1. clean (001) face of HfO₂ in the monoclinic phase, surface Hf atom (bonded to 4 O, and to F of the adsorbate; 0.6 Å below the adsorbate-free surface's top heavy atom) beside reacted MoF6 (split into F4Mo (on Hf and O) and 2 × F (on Hf)), 0.95 nm⁻² coverage: HSE06 ΔSCF on r2SCAN+rVV10 geometries (remark: its lab check passed, but had no case like this; the surface is metastable, as it has a lower form; other products may be lower; less sure for a transition metal in a compound) Hf 4f7/2 chemical shift referenced to the substrate's own Hf 4f7/2 line 0.12 eV